Calculated properties

When Na4Nb3SbO12 (space group R-3) is calculated with r²SCAN, the magnetic moment is 0.0 μB/atom.
When Hg4TaCl6 (space group P-31m) is calculated with r²SCAN, the magnetic moment is 0.0 μB/atom.
We ran HSE06 on Cs2RbCl3F12 (space group C2/m) and found that its magnetic moment is 0.0 μB/atom.
When Ca2MgNi3N3 (space group P42/mmc) is calculated with GGA-PBEsol, the magnetic moment is 0.0 μB/atom.
We ran r2SCAN+rVV10 on SrC4O4 (strontium squarate) (space group P4/m) and found that its magnetic moment is 0.0 μB/atom.
When Rb2Na3Mg2Sb6 (space group P4mm) is calculated with r²SCAN, the magnetic moment is 0.0 μB/atom.
We ran rev-vdW-DF2 on MgBe2Br6 (space group Pmm2) and found that its magnetic moment is 0.0 μB/atom.
We ran r2SCAN+rVV10 on PdTe4Se3 (space group R-3m) and found that its magnetic moment is 0.0 μB/atom.